First-principles data

rigid-ion Morse (force field) gives Zn4Sn3GeO12 in Cm (remark: doubtful: the cell and its end members may not have kept one structure) an energy of mixing from ZnGeO3 and ZnSnO3 in the Ibam structure of 6.152 meV/atom.
DFT (PBEsol) gives Sc2GaAl3N6 in Cm, #8 a static permittivity of 10.7.